SrMoNiP2(100) slab in I-4m2, tetragonal, 7.8 Å thick film / BLYP / electronic DOS in a window of about ±0.2 eV centered on the Fermi energy: 0.535 states/eV per atom
MgIn8(001) slab in I4/mmm, tetragonal, 9.8 Å thick film / BEEF-vdW (remark: doubtful) / electronic DOS in a window of about ±0.2 eV centered on the Fermi energy: 0.438 states/eV per atom
Ni3Ge2(0001) slab in R-3m, rhombohedral, 6.1 Å thick film / r²SCAN / electronic DOS in a window of about ±0.2 eV centered on the Fermi energy: 0.655 states/eV per atom
ZrTiSn in P-62m / r²SCAN / electronic DOS in a window of about ±0.2 eV centered on the Fermi energy: 0.612 states/eV per atom
RhPdZnGa, (110) film, ~8 Å thick / LDA (remark: doubtful) / electronic DOS in a window of about ±0.2 eV centered on the Fermi energy: 0.384 states/eV per atom
WSnS4 in Cm, monoclinic, sheet, 3-layer-thick film / HSE / electronic DOS in a window of about ±0.2 eV centered on the Fermi energy: 0.186 states/eV per atom
VW3 in Fm-3m, (110) surface, 8.8 Å film / HSE (remark: doubtful) / electronic DOS in a window of about ±0.2 eV centered on the Fermi energy: 0.481 states/eV per atom
Ti5WZn2(100) slab in I4/mmm, tetragonal, 9.0 Å thick film / BEEF-vdW / electronic DOS in a window of about ±0.2 eV centered on the Fermi energy: 1.529 states/eV per atom
CaRuNiSi2 in I-4m2, tetragonal / r²SCAN / electronic DOS in a window of about ±0.2 eV centered on the Fermi energy: 0.338 states/eV per atom
Sr2N2Cl(010) slab in C2/c, monoclinic, 6.1 Å thick film / r2SCAN+SOC / electronic DOS in a window of about ±0.2 eV centered on the Fermi energy: 0.351 states/eV per atom
Ag2InSe2S(010) slab in Cc, monoclinic, 18.7 Å thick film / LDA / electronic DOS in a window of about ±0.2 eV centered on the Fermi energy: 0.627 states/eV per atom
IrGaGe2 in Cmcm, orthorhombic / LDA / electronic DOS in a window of about ±0.2 eV centered on the Fermi energy: 0.214 states/eV per atom
Au8Sb in I4/mmm, tetragonal / optB88-vdW / electronic DOS in a window of about ±0.2 eV centered on the Fermi energy: 0.327 states/eV per atom
Mg4ZnSn3(110) slab in P4/mmm, tetragonal, 9.1 Å thick film / GGA-PBEsol (remark: doubtful) / electronic DOS in a window of about ±0.2 eV centered on the Fermi energy: 0.308 states/eV per atom
UWC2 in Pnma, (010) surface, 8.0 Å film / PBEsol+SOC / electronic DOS in a window of about ±0.2 eV centered on the Fermi energy: 1.603 states/eV per atom
AgCu5Zn4(101) slab in P4/mmm, tetragonal, 5.7 Å thick film / HSE12s (remark: doubtful: the k-mesh, or the interpolation on it, may be too coarse) / electronic DOS in a window of about ±0.2 eV centered on the Fermi energy: 0.206 states/eV per atom
Ti5Te4 in I4/m, tetragonal / GGA-PBEsol / electronic DOS in a window of about ±0.2 eV centered on the Fermi energy: 0.738 states/eV per atom
La3P2 in R-3m, (11-20) surface, 8.3 Å film / GGA-PBEsol / electronic DOS in a window of about ±0.2 eV centered on the Fermi energy: 1.016 states/eV per atom
PtNi5(10-10) slab in P-3m1, trigonal, 6.6 Å thick film / r²SCAN / electronic DOS in a window of about ±0.2 eV centered on the Fermi energy: 1.004 states/eV per atom / degree of spin polarisation around E_F: -64.84 % / largest atomic spin magnetic moment: 1.039 μ_B
LaYAg2 in P4/mmm, (110) surface, 10.3 Å film / r²SCAN / electronic DOS in a window of about ±0.2 eV centered on the Fermi energy: 0.961 states/eV per atom
Zr5In3(110) slab in Fmmm, orthorhombic, 10.2 Å thick film / GGA-PBEsol / electronic DOS in a window of about ±0.2 eV centered on the Fermi energy: 1.266 states/eV per atom
TaCoNi in I4mm / PBEsol+SOC / electronic DOS in a window of about ±0.2 eV centered on the Fermi energy: 0.860 states/eV per atom / largest atomic spin magnetic moment: 0.448 μ_B / max. abs. orbital moment on a single atom: 0.021 μ_B
La4CuZn in P4/mmm, (110) surface, 5.2 Å film / r2SCAN+SOC / electronic DOS in a window of about ±0.2 eV centered on the Fermi energy: 1.296 states/eV per atom
V2Co2Au in P4/mbm / r²SCAN / electronic DOS in a window of about ±0.2 eV centered on the Fermi energy: 0.982 states/eV per atom
Ir3Rh in Pm-3m, (111) surface, 17.6 Å film / r²SCAN (remark: doubtful) / electronic DOS in a window of about ±0.2 eV centered on the Fermi energy: 1.062 states/eV per atom
BaRh2In, (10-10) film, ~12 Å thick, indexed on the ordered crystal's axes, outermost Rh replaced by Co / LDA / electronic DOS in a window of about ±0.2 eV centered on the Fermi energy: 1.226 states/eV per atom / degree of spin polarisation around E_F: -34.88 % / largest atomic spin magnetic moment: 1.184 μ_B
Ta2N(11-20) slab in P-31m, trigonal, 10.5 Å thick film / r²SCAN / electronic DOS in a window of about ±0.2 eV centered on the Fermi energy: 0.538 states/eV per atom
GdCd2(11-20) slab in P6/mmm, hexagonal, 4.9 Å thick film / HSE / electronic DOS in a window of about ±0.2 eV centered on the Fermi energy: 0.805 states/eV per atom / degree of spin polarisation around E_F: 16.70 % / largest atomic spin magnetic moment: 7.694 μ_B
Sc3CuO(110) slab in Cmcm, orthorhombic, 6.3 Å thick film / HSE / electronic DOS in a window of about ±0.2 eV centered on the Fermi energy: 0.550 states/eV per atom
NiCuAl in Cmcm / WC / electronic DOS in a window of about ±0.2 eV centered on the Fermi energy: 0.302 states/eV per atom
Sc4SiSe3(100) slab in I4/mmm, tetragonal, 10.8 Å thick film / r²SCAN / electronic DOS in a window of about ±0.2 eV centered on the Fermi energy: 0.384 states/eV per atom
HfNb3C2N2 in Cm / OFR2 / electronic DOS in a window of about ±0.2 eV centered on the Fermi energy: 0.383 states/eV per atom